DFT results

ωB97M-V//r²SCAN+rVV10 run on methylated amorphous SiO2 (a model of SiOCH), with 2.8 Si-CH3 and 1.4 OH per nm², reaction O-H* + Mo(C6H6)2 → O-Mo(C6H6)(C6H6·H)*, 1.45 nm² cell (remark: not checked against measurements; a structure isn't fully relaxed; one patch of a glass that a learned potential made; the slab may have a lower form) finished: E(adsorbed products) − E(separated reactants) = -0.47 eV
rev-vdW-DF2//r²SCAN+rVV10 run on silicon (111), monolayer hydrogen-terminated (one H per top Si atom), after 2.6 H per nm² are replaced by bromine, 1.15 nm² cell (remark: r2SCAN+rVV10 missed its lab check on level shifts) finished: shift of the vacuum level from the unmodified surface, relative to the potential deep in the slab = 0.47 eV
ωB97M-V/SMD//B3LYP-D4 run on aqueous cleavage of the Si-Ge bond of Si(OSiH3)(GeH3)2-GeH3 (a cluster model of SiGe under its native oxide) by HF, 3 further explicit waters, etchant at 1 mol/L, associative path (remark: this method missed its lab check; the change with temperature is unreliable; ωB97M-V's barriers for Ge and SiGe are far above those from measured etch rates) finished: Gibbs free energy barrier at 80 °C (largest rise from the reactants or any preceding minimum) = 85.2 kJ/mol, decadic logarithm of the Eyring–Polanyi rate per bond in s⁻¹ at 80 °C with etchant at 1 mol dm⁻³ = 0.3
PBEsol ΔSCF on r²SCAN+rVV10 geometries run on adsorbate-free Rh (111) facet, O atom (in O2; bonded to O, and to Rh of the surface) of reacted O3 (split into O (on Rh) and O2 (on Rh)), coverage 1.01 per nm² (remark: not checked against measurements; other products may be lower) finished: core-level O 1s binding-energy shift (relative to O bonded to 2 O in gaseous O3, after adding the adsorbate-free surface's work function) = -11.19 eV
RPBE//r²SCAN+rVV10 run on Al(110) surface carrying 6.7 adsorbed sulfur atoms per nm², with no termination before adsorption, 0.90 nm² cell (remark: a rebuilt layer, which a real surface needn't reach; r2SCAN+rVV10 missed its lab check on level shifts) finished: work function Φ = 4.21 eV, ΔWF vs. unmodified surface = 0.18 eV
DD-RSH-CAM run on monoclinic ZrO2 (space group P21/c, no. 14), Mn at an interstitial site (Mn_{i}) finished: shortest Mn–O separation, defect charge +5 = 1.80 Å, shortest Mn–O separation, defect charge +3 = 1.84 Å, shortest Mn–O separation, defect charge +2 = 1.89 Å, shortest Mn–O separation, defect charge +1 = 2.02 Å, shortest Mn–O separation, defect charge 0 = 2.03 Å, shortest Mn–O separation, defect charge -1 = 2.03 Å
r²SCAN+rVV10//rev-vdW-DF2 run on reaction Mo((CH3)3CN)2(N(CH3)2)2* → Mo((CH3)3CN)2(N(CH3)2)* + N(CH3)2* on Si-terminated tetragonal MoSi2(112) (remark: the same calculation in rev-vdW-DF2 missed its lab check; the saddle has no imaginary mode on a rigid slab; the barrier may be too low, as DFT didn't follow the whole path) finished: forward activation barrier from the adsorbed reactant = 0.36 eV, transition-state level on the energy profile, with the gas-phase reactant as zero = -3.11 eV
RPBE//rev-vdW-DF2 run on CH3NHC/Co(0001) (remark: the same calculation in rev-vdW-DF2 missed its lab check) finished: E_form (ref. CH4(g), NH3(g), H2(g)) = 2.76 eV
PBEsol run on Ti self-diffusion along the (10-12)[1-210] symmetric tilt grain boundary in hcp Ti (remark: the same calculation in r2SCAN missed its lab check) finished: energy of formation of a Ti self-interstitial = 1.52 eV
PBE0-D3(BJ)//ωB97X-D3(BJ) run on gaseous SiHClI, name: chloroiodosilyl radical (remark: not checked against measurements) finished: VIE = 8.55 eV, vertical first electron affinity = 1.60 eV, adiabatic electron affinity = 2.47 eV, vertical photodetachment energy of the anion = 3.07 eV
one-shot HSE06 on r²SCAN+rVV10 orbitals and geometries run on (001)-cut slab of alpha-PbO2-type TiO2 (Pbcn) with 3 cationic layers and vacuum on both sides, indexed on a 4.5 × 5.5 × 4.9 Å cell, bare (remark: not checked against measurements; these methods wrongly put other TiO2 phases below rutile) finished: relative energy with respect to the bulk rutile phase (P42/mnm) = 671.6 meV per cation, energy of the parent bulk crystal relative to bulk rutile (P42/mnm) = -8.7 meV per cation
HSE06 (relaxed in HSE06) run on O interstitial in low-density amorphous InGaZnO4 (4.75 g/cm³), at a site where it rests at charge 0 as a peroxide ion, with O bonded to Ga at 1.89 Å, In at 2.15 Å, and O bonded to Zn at 2.05 Å, In at 2.22 Å, Fermi level at the conduction band minimum, against ½O2 (remark: a learned potential made the glass; not checked against measurements, and a related check on crystals missed; one site in one model; includes a lasting rearrangement of the glass; a lower form of another sort isn't counted) finished: formation energy in charge state -1 = 0.25 eV